crystal	system	theory	remark	activation barrier from the adsorbed reactant [eV]
fragmentation of adsorbed SiH₃SiH₂ into SiH₃ and SiH₂ adspecies on Si-terminated t-MoSi₂(112)	-	RPBE//rev-vdW-DF2	-	0.70
the reaction SiH2CH3* → SiHCH3* + H* on Mo(110)	-	r2SCAN+rVV10//rev-vdW-DF2	the same calculation in rev-vdW-DF2 missed its lab check	0.06
surface step SiHOC(CH₃)(CHC(CH₃)(O))* → SiOC(CH₃)(CHC(CH₃)(O))* + H* on the Si-terminated CoSi₂(111) surface	-	r2SCAN+rVV10//rev-vdW-DF2	the same calculation in rev-vdW-DF2 missed its lab check	1.12
SiH(CH₃)₃* → Si(CH₃)₃* + H* on Ru(0001) precovered with 11.8 Si/nm²	simulation cell of 1.02 nm² in the surface plane	r2SCAN+rVV10//rev-vdW-DF2	the same calculation in rev-vdW-DF2 missed its lab check on clean surfaces' barriers; the surface itself rearranges; the layer rearranges into a lower form than its reference; counts from the reactant's rearranged layer	0.24